Simulation summary

Q: What does r²SCAN on r²SCAN+rVV10 geometries give for a C atom (bonded to H, 2 C and Ru; one of 9 alike) of intact adsorbed RuCp2 on Ru(0001), with a quarter layer of O in hcp hollows (2×2) (coverage 0.99 per nm²) (remark: the hole is probably overscreened in this small cell; a charge-transfer final state, so the main line may lie higher)?
A: The Bader charge of C (with the core hole, counting its charge) is -1.22 e and the adsorbate's gain of Bader electrons with the core hole (which overstates the charge transfer) is 0.48.